HISS gives W on Ga's site with added H near the interface of amorphous Al2O3 on amorphous InGa3Zn2O8 (0.6 Å into the amorphous InGa3Zn2O8 from interface 1) (remark: one site in one model; a metastable level in HSE06; the glass itself may hold the carrier; the passivant doesn't stay bonded at the defect; the same calculation in HSE06 missed its lab check) a trap energy E_T − E_V for the +3/+2 transition, with respect to the a-InGa₃Zn₂O₈ valence band of 3.47 eV. TASK gives H-decorated O vacancy near the interface of amorphous HfO₂ on amorphous InGa₃Zn₂O₈ (0.7 Å from interface 1 on the amorphous InGa₃Zn₂O₈ side) (remark: one site in one model; one charge is only metastable; the passivant doesn't stay bonded at the defect; its depth differs with its charge; the same calculation in HSE06 missed its lab check) a trap energy E_T − E_V for the +3/+2 transition, with respect to the a-InGa₃Zn₂O₈ valence band of 3.73 eV.